Crystal; Case; Functional; Remark; Result
*(CH3)3CNH2 → *(CH3)3CNH + *H on CO*-precovered Mo(110), 10.7 CO* nm⁻²; surface cell area 1.12 nm²; harmonic transition-state theory on rev-vdW-DF2; "this method missed its lab check on clean surfaces' barriers; may be too fast, as any rise to the separated fragments isn't counted"; "log₁₀ of the forward rate constant k_f (s⁻¹) at 200 °C -1.2; log₁₀ of the forward rate constant k_f (s⁻¹) at 300 °C 0.8; log₁₀ of the forward rate constant k_f (s⁻¹) at 400 °C 2.2; log10 of the reactive sticking probability at 300 °C, assuming no blocking by the layer -11.9"
scission of surface-bound HCOOH into surface-bound HCO and OH on Rh(100); -; harmonic transition-state theory on rev-vdW-DF2; this method missed its lab check on barriers; "log₁₀ of the forward rate constant k_f (s⁻¹) at 200 °C 8.7; log₁₀ of the forward rate constant k_f (s⁻¹) at 300 °C 9.2; log₁₀ of the forward rate constant k_f (s⁻¹) at 400 °C 9.5; log10 of the reverse reaction rate per site in s⁻¹ at unit coverages and 300 °C 3.7; common logarithm of the reaction probability per molecule striking the surface from the gas at 300 °C -0.5"
elementary step Ir(acac)3* → Ir(acac)2* + acac* on Ir(211) with 5.5 CH3 nm⁻² preadsorbed; 1.82 nm² cell, acac: acetylacetonate; harmonic transition-state theory on r2SCAN+rVV10//rev-vdW-DF2; "the same calculation in rev-vdW-DF2 missed its lab check on clean surfaces' barriers; may be too fast, as any rise to the separated fragments isn't counted"; "log₁₀ of the forward rate constant k_f (s⁻¹) at 200 °C -13.0; log₁₀ of the forward rate constant k_f (s⁻¹) at 300 °C -8.5; log₁₀ of the forward rate constant k_f (s⁻¹) at 400 °C -5.3; log10 of the reactive sticking probability at 300 °C, assuming no blocking by the layer -16.2"
elementary step Al(C2H5)2Cl* + * → Al(C2H5)Cl* + C2H5* on Al-terminated Ni2Al3(10-11); -; harmonic transition-state theory on RPBE//rev-vdW-DF2; -; "log₁₀ of the forward rate constant k_f (s⁻¹) at 200 °C 9.2; log₁₀ of the forward rate constant k_f (s⁻¹) at 300 °C 9.6; log₁₀ of the forward rate constant k_f (s⁻¹) at 400 °C 10.0; log10 of the reverse reaction rate per site in s⁻¹ at unit coverages and 300 °C 6.2; common logarithm of the reaction probability per molecule striking the surface from the gas at 300 °C -0.4"
elementary step Ru(acac)2(CO)2(ads) → Ru(CH3C(O)CHC(CH2)O)(acac)(CO)2(ads) + H(ads) on NH-precovered Ru(0001) (3.8 NH/nm²); 1.59 nm² cell, acac: acetylacetonate; harmonic transition-state theory on RPBE//rev-vdW-DF2; "may be too fast, as any rise to the separated fragments isn't counted; the reactant is unbound in this method, so this means little"; "log₁₀ of the forward rate constant k_f (s⁻¹) at 200 °C 12.7; log₁₀ of the forward rate constant k_f (s⁻¹) at 300 °C 12.9; log₁₀ of the forward rate constant k_f (s⁻¹) at 400 °C 13.0"